Computed values

Crystal  Space group  Theory  Result
Y6Mg5Ag  Cmmm  r2SCAN meta-GGA  NN Y–Ag separation 3.20 Å; NN Y–Mg separation 3.23 Å
La2Pt4Al3Si  No. 115  r2SCAN meta-GGA  NN Pt–Al separation 2.51 Å; NN Pt–Si separation 2.51 Å; NN La–Pt separation 3.29 Å
AgCuSbS4  Imma  r2SCAN meta-GGA  NN Cu–S separation 2.34 Å; NN Ag–S separation 2.44 Å; NN Sb–S separation 2.55 Å
ScV2Pd9  No. 123  r2SCAN meta-GGA  NN V–Pd separation 2.71 Å; smallest palladium–palladium separation d_min 2.74 Å; NN Sc–Pd separation 2.76 Å